DFT (PBEsol) gives Mg₂HfO₄ [Imma, orthorhombic] a lowest optical-branch frequency at the BZ center (negative for an imaginary mode) of 77.28 1/cm, a mean clamped-ion dielectric constant of 3.626 and a long-wavelength index of refraction (isotropic average) of 1.904.